We ran HSE06 on Ru at an interstitial site in cassiterite (SnO₂) (remark: this charge state isn't settled) and found that its d_min(Ru–O), q = +4 is 1.94 Å, its d_min(Ru–O), q = +3 is 2.00 Å and its d_min(Ru–O), q = +2 is 2.03 Å.
We ran r2SCAN on a Ru substitutional on Hf in m-HfO₂ and found that its d_min(Ru–O), q = +3 is 1.85 Å, its off-center displacement of Ru (charge state +3) is 0.05 Å, its d_min(Ru–O), q = -1 is 2.01 Å, its off-center displacement of Ru (charge state -1) is 0.21 Å, its d_min(Ru–O), q = -2 is 2.04 Å and its off-center displacement of Ru (charge state -2) is 0.31 Å.
We ran DD-RSH-CAM on interstitial Ru in B-Nb2O5 [C2/c] and found that its d_min(Ru–O), q = +6 is 1.84 Å, its d_min(Ru–O), q = +5 is 1.87 Å, its d_min(Ru–O), q = +4 is 1.88 Å, its d_min(Ru–O), q = +3 is 1.96 Å, its d_min(Ru–O), q = +2 is 2.03 Å and its d_min(Ru–O), q = +1 is 2.02 Å.
We ran DD-RSH-CAM on Ru on Y's site in cubic Y2O3 [Ia-3] (on the 8a site with 6 O neighbours at a mean 2.28 Å) and found that its d_min(Ru–O), q = +1 is 2.04 Å, its off-center displacement of Ru (charge state +1) is 0.00 Å, its d_min(Ru–O), q = 0 is 2.12 Å, its off-center displacement of Ru (charge state 0) is 0.00 Å, its d_min(Ru–O), q = -1 is 2.26 Å and its off-center displacement of Ru (charge state -1) is 0.00 Å.